Calculated properties

* PbTiCl<sub>3</sub>I<sub>3</sub>, 2D form, -0.8% biaxial strain in its plane: GGA-PBEsol electron affinity χ 5.1 eV
* Bi2Se2Te, sheet: GGA-PBE electron affinity χ 4.9 eV
* MoO<sub>2</sub>, 2D form: GGA-PBEsol electron affinity χ 5.7 eV
* SnS2, sheet, +1.6% uniaxial strain along a shortest lattice vector, other dimensions held: HSE06@PBE electron affinity χ 5.1 eV
* AuGaBr<sub>4</sub>, 2D form: HSE electron affinity χ 4.5 eV
* PbCl2, sheet, +1% uniaxial strain along a shortest lattice vector: GGA-PBE electron affinity χ 4.5 eV
* MoSSe, sheet, +1.5% uniaxial strain in its plane, at right angles to a shortest lattice vector, other dimensions held: HSE06@PBE (remark: doubtful) electron affinity χ 4.0 eV
* BiSbS<sub>3</sub>, 2D form: SCAN (remark: doubtful) electron affinity χ 5.2 eV
* CaPb<sub>3</sub>I<sub>8</sub>, 2D form: RPBE electron affinity χ 3.7 eV
* GaS, 2D form: RPBE electron affinity χ 3.6 eV
* CuBr, 2D form: vdW-DF electron affinity χ 3.6 eV
* GaTe, sheet, on the lattice of GaSe: HSE electron affinity χ 3.4 eV
* HfPtSSe<sub>3</sub>, 2D form, +1% biaxial strain in its plane: GGA-PBE (remark: doubtful) electron affinity χ 4.8 eV
* Bi<sub>2</sub>S<sub>3</sub>, 2D form, on the lattice of Bi2Se3: HSE electron affinity χ 5.5 eV
* GeSb<sub>2</sub>Se<sub>4</sub>, 2D form, -1% uniaxial strain in its plane, at right angles to a shortest lattice vector: rev-vdW-DF2 (remark: doubtful) electron affinity χ 4.9 eV
* ZrS<sub>2</sub>, 2D form: GGA-PBE electron affinity χ 5.3 eV
* ZrTiS<sub>2</sub>Se<sub>2</sub>, 2D form: GGA-PBE electron affinity χ 5.5 eV
* GeTe, sheet: optB88-vdW electron affinity χ 3.3 eV
* GeSb<sub>2</sub>Te<sub>4</sub>, 2D form: GGA-PBE (remark: doubtful) electron affinity χ 4.8 eV
* Hf3Se5Te, sheet, -0.8% uniaxial strain along a shortest lattice vector: HSE06@PBE electron affinity χ 4.5 eV
* MoS<sub>2</sub>, 2D form, -2% uniaxial strain along a shortest lattice vector: GGA-PBE electron affinity χ 4.1 eV
* NiBr<sub>2</sub>, 2D form: HSE electron affinity χ 3.9 eV
* VReS4, sheet, on the lattice of MoReS4: GGA-PBE electron affinity χ 4.7 eV
* GeBi2Te4, sheet, -0.5% biaxial strain in its plane: GGA-PBE (remark: doubtful) electron affinity χ 4.2 eV